DFT results

- TaSi4C2Ge3 (R3m, #160): rev-vdW-DF2 DOS near E_F (about ±0.2 eV) 0.348 states/eV per atom
- MgSn3O4 (Cm, #8), +2.4% uniaxial strain along [001]: PBE0@PBE calculated bandgap energy 2.6 eV
- Ge4SSe3 (P4/mmm, #123): DFT (LDA) volume per atom 20 Å³ per atom
- InAl2As3 (P3m1, #156): HSE06@PBE calculated bandgap energy 1.6 eV
- Sr2RuSnO6 (P4/mmm, #123): vdW-DF-cx magnetization M 0.0 μB/atom
- titanium monosilicide (Cmmm, #65): DFT-PBE bulk modulus B 130 GPa
- TiNbC2 (R-3m, #166), +1.8% shear strain between [1-100] and [11-20]: LAK DOS near E_F (about ±0.2 eV) 0.294 states/eV per atom, average electron speed at the Fermi level 6.663 10⁵ m/s
- Ag2Li2Ta3NbO12 (R3, #146): SevenNet-0 (machine-learned potential) VRH shear modulus G 44.50 GPa, Hill Young's modulus E_H 116.8 GPa, c11 170.2 GPa, c12 67.14 GPa, c13 68.22 GPa, c33 187.6 GPa